DFT results

Calculations on the reaction O-H* + O-Hf(OMe)3* → (O)2Hf(OMe)2* + MeOH (later ligand exchange; following O-H* + Hf(OMe)4 → O-Hf(OMe)3* + MeOH; the grafted Hf is bonded to one O and two OH of the surface) on a-SiO2 surface, OH coverage 4.1 nm⁻² (1.45 nm² supercell) with r²SCAN+rVV10 (remark: one patch of a glass that a learned potential made) yield a Bader partial charge of the reacting hydrogen atom at the transition state of 0.65 e and a Bader partial charge of the reacting hafnium atom at the transition state of 2.71 e. Calculations on a Mo substitutional on Al in monoclinic Al7BN8 [Cm] (ordered-alloy cell, site 4b, N coordination number 4, mean interatomic distance to these N atoms 1.90 Å) with DFT (r2SCAN) yield a nearest-neighbor Mo-N distance (charge state +3) of 1.80 Å, an off-center displacement of Mo (charge state +3) of 0.14 Å, a nearest-neighbor Mo-N distance (charge state +2) of 1.81 Å, an off-center displacement of Mo (charge state +2) of 0.14 Å, a nearest-neighbor Mo-N distance (charge state +1) of 1.95 Å and an off-center displacement of Mo (charge state +1) of 0.17 Å. Calculations on the elementary step *Zn(C2H5)2 + *MoF6 → *Zn(C2H5)2F + *MoF5 on the Mo(110) surface with RPBE//rev-vdW-DF2 (remark: an adsorbed state has a lower form, perhaps behind a barrier; the path may rise further; only an estimate, as no saddle converged; further bonds break past the saddle) yield an activation barrier with respect to the separately adsorbed reactants of 0.08 eV. Calculations on an isolated system of one neutral carbon atom and one neutral titanium atom (lowest state found, referenced to the free atoms) with scalar-relativistic LDA (remark: not checked against measurements) yield a pair interaction energy at an interatomic distance of 1.4 Å of -5.043 eV.